Simulation summary

At the r2SCAN+D3(BJ) level, HfZrTiTe5S in P1 shows a formation energy of -1.1 eV/atom.

At the LDA level, Ta2Au3 in P4/nmm (remark: doubtful: it includes the strain energy of another functional's geometry) shows a formation energy of -0.1 eV/atom.

At the r²SCAN level, BaPbW2O6 in No. 225 shows a formation energy of -2.1 eV/atom.

At the r2SCAN+SOC level, LiIn3Sb2Te2 in P-4m2 shows a formation energy of -0.5 eV/atom.

According to AM05, SrLiO2 in No. 123 (remark: doubtful: it includes the strain energy of another functional's geometry) has a formation energy of -2.0 eV/atom.

At the r²SCAN level, Ru5Ge2Si3 in No. 123 shows a formation energy of -0.5 eV/atom.

At the r2SCAN-L level, FeCu3Si6N6 in No. 162 shows a formation energy of 0.6 eV/atom.

According to r²SCAN, Ba4P2S in No. 64 has a formation energy of -1.4 eV/atom.

At the r2SCAN+D3(BJ)-ATM level, VTaP2 in No. 44 shows a formation energy of -1.0 eV/atom.

According to r²SCAN, Ag3TiF7 in No. 160 has a formation energy of -2.3 eV/atom.

According to PET-OMAD-S (machine-learned potential), CaAg2S2 in No. 141 has a formation energy of -0.9 eV/atom.

At the GGA-PBEsol level, BaLa2Se3 in No. 164 shows a formation energy of -2.0 eV/atom.

According to r²SCAN, CePdGa6 in No. 123 (remark: doubtful) has a formation energy of -0.5 eV/atom.

At the SevenNet-l3i5 (machine-learned potential) level, YZrTaO6 in P42nm shows a formation energy of -3.2 eV/atom.

According to GGA-PBEsol, GaAl2SbP2 in No. 8 has a formation energy of -0.3 eV/atom.

According to GAM, SnGeSi4 in No. 119 has a formation energy of 0.1 eV/atom.

According to r2SCAN+SOC, Ta4PdPt5 in Amm2 has a formation energy of -0.6 eV/atom.

According to GGA-PBEsol, NaLi2Ce3S6 in C2/m has a formation energy of -1.7 eV/atom.

According to r2SCAN+SOC, Au4CuGaAs in No. 123 has a formation energy of 0.0 eV/atom.

According to LDA, Nb3VNi4 in No. 107 (remark: doubtful: it includes the strain energy of another functional's geometry) has a formation energy of -0.1 eV/atom.

According to MS2, Ti2InN in R3m (remark: doubtful: it includes the strain energy of another functional's geometry) has a formation energy of -1.1 eV/atom.

At the LDA+SOC level, ZrNbAlC in No. 187 (remark: doubtful: it includes the strain energy of another functional's geometry) shows a formation energy of -0.6 eV/atom.

According to mBEEF, MgCdHgSnO4 in No. 8 (remark: doubtful: it includes the strain energy of another functional's geometry) has a formation energy of -1.4 eV/atom.

At the LDA level, Ba2In in No. 140 shows a formation energy of -0.3 eV/atom.